Computed values

Task: estimate the rev-vdW-DF2 result for the band of the umbrella of GeH3 bonded to Si (one mode per cell) at the reacting site after the step GeH4(g) → GeH3* + H* (at two neighbouring top atoms (bare Si and bare Si)) on otherwise H-covered Si(111) (1.2 nm² cell) (remark: not checked against measurements; the product may have lower forms).
Answer: per-cell infrared absorption intensity for light polarized normal to the surface 82 km/mol

Task: estimate the r2SCAN+rVV10 result for the band of the scissor of NH2 bonded to Hf and N (one mode per cell) at the reacting site after the step O-HfCl3* + N2H4 → O-HfCl2(NHNH2)* + HCl (earlier: HfCl4 binds at O-H and loses Cl as HCl) on SiO2(101) (α-cristobalite, 4.9 single silanols/nm²) (computational cell 1.6 nm² in area) (remark: not checked against measurements; the product may have lower forms).
Answer: per-cell infrared absorption intensity for light polarized normal to the surface 5.9 km/mol